DFT results

According to transition-state theory on HSE06-D3(BJ)//r2SCAN+rVV10, the reaction [C7H17NO2Si]H* + Ru(EtCp)2 → [C7H17NO2Si]Ru(EtCp)* + EtCpH (Ru(EtCp)2 = bis(ethylcyclopentadienyl)ruthenium) at a full inhibitor layer of (3-aminopropyl)triethoxysilane (bound by APTES + H* → SiC7H18NO2* + C2H6O; 1.4 per nm²) on a-SiO2 (4.1 OH/nm²) (1.45 nm² periodic slab, gas held at 10 Pa) (remark: not checked against measurements; an unconfirmed saddle; one patch of a glass that a learned potential made; the separated products may be too high; the slab has a lower form; with estimated vibrations) has a log10(r_net / s⁻¹) per site at 150 °C, competing reactions neglected of -29.2, a log10(r_net / s⁻¹) per site at 250 °C, competing reactions neglected of -23.4 and a log10(r_net / s⁻¹) per site at 350 °C, competing reactions neglected of -19.7.